We ran r2SCAN on CaBeZnTe3 in P3m1 and found that its harmonic average of the effective mass of holes over crystal directions is 0.480 mₑ. We ran MGGAC on TiHfS3Se in P3m1 and found that its harmonic average of the effective mass of holes over crystal directions is 0.235 mₑ. We ran rVV10 on Bi2Cl2I3Br in P1 (remark: doubtful) and found that its harmonic average of the effective mass of holes over crystal directions is 0.876 mₑ. When La2LuAlO6 in P21/c is calculated with TASK, the harmonic average of the effective mass of holes over crystal directions is 1.464 mₑ. When Cd4SSe2Te in Amm2 is calculated with MS0, the harmonic average of the effective mass of holes over crystal directions is 0.219 mₑ. When Be2Mg2Se3Te in R3m is calculated with N12, the harmonic average of the effective mass of holes over crystal directions is 0.399 mₑ, the c11 is 75.62 GPa, the c12 is 34.68 GPa, the c13 is 29.12 GPa and the c33 is 121.0 GPa. When BiSbO3 in Pna21 is calculated with LDA, the harmonic average of the effective mass of holes over crystal directions is 1.171 mₑ. When Ba2Mg2O2SeTe in P3m1 is calculated with SOGGA, the harmonic average of the effective mass of holes over crystal directions is 0.477 mₑ. We ran r²SCAN-L on CaZnW2O8 in I-4 (remark: doubtful) and found that its harmonic average of the effective mass of holes over crystal directions is 2.135 mₑ. We ran HLE17 on Ga3AlN3P in R3m and found that its harmonic average of the effective mass of holes over crystal directions is 0.378 mₑ. We ran PBEsol on CsRbSr2P2 in P4mm and found that its harmonic average of the effective mass of holes over crystal directions is 0.704 mₑ, its VRH shear modulus G is 7.11 GPa, its isotropic Young's modulus in the Voigt–Reuss–Hill (VRH) scheme is 19.13 GPa, its c11 is 39.66 GPa and its c12 is 5.22 GPa. We ran r2SCAN on MgCdGe2As4 in I-4 and found that its harmonic average of the effective mass of holes over crystal directions is 0.138 mₑ. We ran r2SCAN on BeMg4SSe4 in R3m and found that its harmonic average of the effective mass of holes over crystal directions is 0.650 mₑ. We ran r2SCAN on Cd4ZnS2Te3 in R3m and found that its harmonic average of the effective mass of holes over crystal directions is 0.253 mₑ. We ran r2SCAN on Li2TlGaS4 in I-4 (remark: doubtful: two programs disagree under PBEsol) and found that its harmonic average of the effective mass of holes over crystal directions is 0.874 mₑ. We ran r2SCAN on Sr2NF in R-3m (remark: doubtful) and found that its harmonic average of the effective mass of holes over crystal directions is 3.149 mₑ.